First-principles data

According to r²SCAN-D4//ωB97X-D3(BJ), an intermediate along the protonolysis pathway W(NH<sub>2</sub>)<sub>3</sub>Cl<sub>2</sub>(g) + NH<sub>3</sub>(g) → W(NH<sub>2</sub>)<sub>4</sub>Cl(g) + HCl(g) (doublet, whose only reacting bonds are the old H-N and the new W-N, off the path) (remark: not checked against measurements; strong spin-orbit coupling is left out) has a ΔH(298 K) relative to separated reactants of 1.4 kJ/mol.

At the r²SCAN+rVV10 level, a complex of one oxygen vacancy and 2 fluorine atoms near the interface of amorphous SiO<sub>2</sub> on single-layer MoS<sub>2</sub> (at a depth of 1.8 Å in amorphous SiO<sub>2</sub> from interface 1) (remark: one site in one model; not checked against measurements) shows an energy of the passivation reaction with F<sub>2</sub> molecules as the atom reservoir, Fermi level at the mid-gap of monolayer MoS<sub>2</sub>, exothermic < 0 of -10.46 eV and a passivation reaction energy (negative if exothermic) from 2 HF, releasing H2 (Fermi level at mid-gap of monolayer MoS2) of -4.83 eV.